DFT results

Formula, Symmetry, Method, Average LO phonon energy [meV]
LiAlGeSe4, I-4, r2SCAN+rVV10, 37
tetragonal BNbO₄, "I4₁/amd, No. 141", DFT (r2SCAN), 98